{"formula": "Cu2Lu2PbSe6Sr", "sg": "Amm2", "xc": "PET-OMat-S (machine-learned potential)", "volume [Å³ per atom]": 23.9}
{"formula": "CuNi2O6Te", "sg": "R3", "xc": "DFT (r2SCAN)", "remark": "doubtful", "lattice constant a [Å]": 5.105, "lattice constant c [Å]": 13.88}
{"formula": "Ge3Rh5", "sg": "Pbam", "xc": "hybrid DFT (HSE06)", "energy of formation [eV per atom]": -0.68}
{"formula": "Ge4S2SeTe", "sg": "R3m", "xc": "PET-OMat-S (machine-learned potential)", "lowest optical phonon at the zone centre (negative if imaginary) [cm⁻¹]": 41.85}